DFT results

According to r2SCAN, monoclinic Rb2PaF7 [C2/c, #15] has a formation enthalpy of -3.77 eV/atom.
At the r²SCAN+U level, trigonal K2Fe5O8 [P-3, #147] shows a formation enthalpy of -1.57 eV/atom.